Simulation summary

compound; system; method; remark; result
CC(C)CHCHCC* → CCHCHC(C)C* + C* on Ru(10-15); -; harmonic transition-state theory on rev-vdW-DF2; this method missed its lab check on barriers; "log10 of the forward rate constant in s⁻¹ (200 °C) -5.3; log10 of the forward rate constant in s⁻¹ (300 °C) -2.1; log10 of the forward rate constant in s⁻¹ (400 °C) 0.2; log10 of the backward rate constant in s⁻¹ (300 °C, per site at unit coverages) -0.1"
the reaction HI* + Br* → HBr* + I* on Mo(110) precovered with 6.2 Br per nm²; 1.12 nm² cell; harmonic transition-state theory on RPBE//rev-vdW-DF2; "the layer rearranges into a higher form than its reference, and a lower one may exist; the path may rise further; only an estimate, as no saddle converged"; "log10 of the forward rate constant in s⁻¹ (200 °C, per site at unit coverages) 1.8; log10 of the forward rate constant in s⁻¹ (300 °C, per site at unit coverages) 3.6; log10 of the forward rate constant in s⁻¹ (400 °C, per site at unit coverages) 4.9; log10 of the backward rate constant in s⁻¹ (300 °C, per site at unit coverages) 3.2"